{"formula": "TiPtSi(001)", "sg": "Pnma, #62", "case": "thickness t = 3.7 Å", "xc": "PBE", "surface energy [J/m²]": 2.04}
{"formula": "Hf₂Pd(100)", "sg": "I4/mmm, #139", "case": "thickness t = 9.8 Å", "xc": "CHGNet 0.3.0 (machine-learned potential)", "surface energy [J/m²]": 1.51}
{"formula": "CdHgBe2S4", "sg": "P3m1", "case": "(11-20) surface, 5.6 Å film", "xc": "PBEsol", "surface energy [J/m²]": 0.25}
{"formula": "TiV₃Al₂C₂(112̄0)", "sg": "P3m1, #156", "case": "thickness t = 5.8 Å", "xc": "PBEsol", "surface energy [J/m²]": 3.00}